First-principles data

Task: estimate the BLYP result for Ti$_5$Nb (Amm2) (uniaxial strain ∥ [001]: -2%).
Answer: near-Fermi-level density of states (DOS, window half-width ≈ 0.2 eV) 1.388 states/eV per atom

Task: estimate the DFT (r2SCAN) result for Sn$_7$C$_3$ (Cm).
Answer: mean atomic volume 24 Å³ per atom

Q: What does EV93 give for CaB$_2$O$_3$F$_2$ (P31m)?
A: The m$_h$* (harmonic average over directions) is 1.760 m₀.

Task: estimate the PET-OMat-S (machine-learned potential) result for HfPd$_6$Ag (Amm2).
Answer: transverse elastic wave velocity in the polycrystal 2.090 km/s and Θ$_D$ (elastic) 277.1 K

Q: What does DFT (PBEsol) give for Na2InBiI6 (R3) ((0001) biaxial strain, ε∥ = +1%, ε⊥ = 0)?
A: The m$_h$* (harmonic average over directions) is 0.378 m₀, the energy difference ΔE with respect to the unstrained lattice is 0.603 meV atom⁻¹ and the mean in-plane stress (negative in compression) is 0.283 GPa.

Task: estimate the HSE12s result for AuAg2Sn4 (C2/m) (-1.5% biaxial strain in the (001) plane).
Answer: calculated energy band gap 0.0 eV

Q: What does DFT (r2SCAN) give for Ca$_2$Pt$_2$Pd$_2$P$_3$ (I$\bar{4}$m2)?
A: The mean atomic volume is 18 Å³ per atom.

Task: estimate the DFT (PBEsol) result for Ti$_2$Co$_3$Al (P4/mmm) (-1.5% (001) biaxial strain).
Answer: mean in-plane stress (negative in compression) -3.281 GPa

Task: estimate the PET-MAD-S 1.6 (machine-learned potential) result for Pt4Cu2InGa (P4/mmm).
Answer: arithmetic mean of the Voigt and Reuss shear moduli 59.00 GPa, VRH Young's modulus 158.8 GPa, single-crystal elastic constant C11 267.0 GPa, single-crystal elastic constant C12 119.4 GPa, single-crystal elastic constant C13 145.0 GPa and single-crystal elastic constant C33 199.8 GPa

Task: estimate the DFT (r2SCAN) result for Sn$_2$Ge$_6$Se$_6$TeS (Imm2).
Answer: unit cell dimension a 8.152 Å, b lattice parameter 8.176 Å, c 11.75 Å, mass density 5.542 g/cc and average nearest-neighbor distance 2.619 Å

Q: What does HISS give for Hf$_2$Ti$_2$NbN$_5$ (R$\bar{3}$m) (+2.4% (0001) biaxial strain)?
A: The mean atomic volume is 11 Å³ per atom.

Q: What does DFT (r2SCAN) give for In3Al2N2P3 (R3m) (-3% biaxial strain in the (0001) plane, other dimensions held)?
A: The energy difference ΔE with respect to the unstrained lattice is 26.89 meV atom⁻¹ and the mean in-plane stress (negative in compression) is -7.776 GPa.

Q: What does DFT (PBEsol) give for Si$_3$C$_2$Sn (P3m1) (+0.75% (0001) biaxial strain)?
A: The mean atomic volume is 15 Å³ per atom.

Q: What does DFT (PBEsol) give for U$_2$Ni$_3$Al (P6$_3$/mmc)?
A: The lowest optical phonon frequency at Γ (imaginary shown as negative) is 14.93 cm-1.

Task: estimate the DFT (PBEsol) result for In2Ga4AlP7 (R3m).
Answer: mean atomic volume 22 Å³ per atom

Q: What does PET-MAD-S 1.6 (machine-learned potential) give for TiRh2Al5 (Cm) (-0.8% uniaxial strain along [001])?
A: The mean atomic volume is 15 Å³ per atom.